First-principles data

r²SCAN predicts that Ti incorporated on the Hf sublattice (Ti_Hf) (site 1 of 2) in hafnium tungsten carbide (Hf4WC5) (R-3m, No. 166) (1 in 12) (remark: doubtful: it includes the strain energy of another functional's geometry) has a substitution energy E_sub of 0.29 eV.
AM05 gives Co incorporated on the Ru sublattice (Co_Ru) in Ru-Ni-Al compound RuNiAl4 (R-3m, No. 166) (1 in 4) (remark: doubtful: it includes the strain energy of another functional's geometry) a substitution energy E_sub of -0.05 eV.
GGA-PBEsol predicts that Mo incorporated on the Re sublattice (Mo_Re) in W-Re compound W6Re (P-1, No. 2) (1 in 4) has a substitution energy E_sub of -0.30 eV.
PET-OMat-S (machine-learned potential) gives Co incorporated on the Ni sublattice (Co_Ni) in titanium nickel silicide (TiNiSi2) (Pmmm, No. 47) (1 in 8) a substitution energy E_sub of 0.12 eV.
GGA-PBEsol gives Sc substituting for Ti (site 1 of 2) in Ti2Si3C5 (P3m1) (1 in 6) (remark: doubtful: it includes the strain energy of another functional's geometry) a substitution energy E_sub of 1.36 eV.
GGA-PBEsol gives Pt substituting for Co (site 2 of 2) in NbMoCo6 (P-6m2) (1 in 18) a substitution energy E_sub of -0.35 eV.
GGA-PBE gives Ag incorporated on the Zn sublattice (Ag_Zn) (3-fold site) in O6SiSnZn2 (R3, No. 146) (1 in 8) a substitution energy E_sub of 3.57 eV.
PET-OMat-S (machine-learned potential) predicts that a substitutional Sn atom (Sn_Cd) in hcp elemental cadmium (under +2% of biaxial strain in the (0001) plane, 1 in 36) has a substitution energy E_sub of 0.28 eV.
PET-OMat-S (machine-learned potential) predicts that Al incorporated on the Ga sublattice (Al_Ga) in full-Heusler Co2GaZr (Fm-3m, No. 225) (1 in 8) has a substitution energy E_sub of -0.34 eV.
MACE-MPA-0 (machine-learned potential) gives P incorporated on the Si sublattice (P_Si) (site 1 of 3) in Ge7Si3 (Cm, No. 8) (1 in 9) a substitution energy E_sub of -0.04 eV.
r²SCAN predicts that Hf substituting for W in CoWP (Pnma) (1 in 8) has a substitution energy E_sub of -2.03 eV.
GGA-PBE gives Ge incorporated on the Al sublattice (Ge_Al) (site 2 of 5) in Al2AsP (P-3m1, No. 164) (1 in 24) a substitution energy E_sub of 1.34 eV.